Q: What does PET-MAD-S 1.6 (machine-learned potential) give for trigonal ordered In0.5Sc0.5N (space group P3m1)?
A: The E_f is -1.02 eV per atom.

Task: estimate the GGA-PBE result for hexagonal YAuGa (space group P6_3/mmc).
Answer: E_f -0.82 eV per atom

Q: What does LDA give for Pt4TeS3 (space group I-42m)?
A: The E_f is -0.33 eV per atom.

Task: estimate the PET-OMAD-S (machine-learned potential) result for Hf2Au (space group I4/mmm).
Answer: E_f -0.45 eV per atom